| formula | case | method | remark | last normal stress before it first gives way [GPa] |
|---|---|---|---|---|
| substitutionally Bi-doped Σ5 (210)[001] symmetric tilt GB in fcc Al | GB coverage: 1 Bi/(0.18 nm²), loading: tension along the GB normal, T: 0 K, lateral lattice: fixed, bicrystal: 32 sites, min. width: 4.0 Å, GB spacing: 15 Å | DFT (PBEsol) | not checked against measurements | 6.3 |